Computed values

one F atom replacing one O atom in amorphous Ga-Zn oxide (Ga:Zn atomic ratio 5:1), at the oxygen site whose three bonds to gallium measured 1.86, 1.86 and 1.95 Å before defect formation
functional: HSE06 (relaxed in HSE06)
remark: a learned potential made the glass; not checked against measurements; one site in one model; one of its charges may have a lower form
E_CBM - E(1+/1−): 0.30 eV